As_{Se} (next to 6 Sn) in Sn2SrSe3 [P-3m1] (1 in 12) was studied in MACE-MPA-0 (machine-learned potential), where its substitution energy equals 1.1 eV.

Within optB88-vdW, Ru_{Li}^{×} in RuSr2LiO6 [Fm-3m] (40-atom cell) is found to have a density of states within about 0.4 eV of the Fermi energy of 0.586 states/eV per atom.